crystal; space group; system; method; remark; result
As8Pd3Rh; No. 148; -; r²SCAN-L; -; calculated band gap E_g 0.0 eV
C4NbZr3; No. 65; neutral hydrogen interstitial (H_i), relative to the pure elements, supercell of 32 atoms; MS-B86bl; doubtful: it includes the strain energy of another functional's geometry; formation energy E_f 1.2 eV